Computed values

Calculations on the (20-1) surface plane of NiV2O6 (nickel(II) metavanadate) [C2/m] with r2SCAN+rVV10 yield a semi-local DFT ionization potential (IP) of 8.95 eV and a semilocal EA of 7.03 eV.
Calculations on Mn3V3O8 (001) [C2/m] with RPBE yield a RPBE-calculated oxygen adsorption energy ΔE_O* of 0.26 eV, a DFT-RPBE CO adsorption energy of -1.20 eV and a RPBE adsorption energy difference ΔE_O − ΔE_CO of 1.46 eV.
With r2SCAN+rVV10, we obtain for LiCl·H2O (100) [Cmcm] a surface energy γ of 0.19 J m⁻².
Calculations on NiFeTi3Mo17S39 [P1] with r2SCAN yield a theoretical band gap of 0.00 eV.